Simulation summary

With r2SCAN+rVV10, we obtain for orthorhombic Ti2VSiP5 (P2_12_12_1) a volume of 13.7 Å³ per atom.
With r2SCAN+rVV10, we obtain for trigonal Co2Te3 (P-31c) a volume of 20.7 Å³ per atom.